## Au3Ca2Zn5 (P-4m2)
r²SCAN results
optical absorption per unit volume of a small spherical particle in water between 400 and 700 nm: 26 μm²/μm³
optical absorption per unit volume of a small spherical particle in water between 700 and 1350 nm: 3.1 μm²/μm³

## GaS5Sr2Ti (Cmc21)
r2SCAN shifted to the HSE06 gap results
refractive index along the a axis at 589 nm: 2.46
index of refraction along b at a wavelength of 589 nm: 2.33
refractive index for 589 nm light polarised parallel to the c-axis: 2.30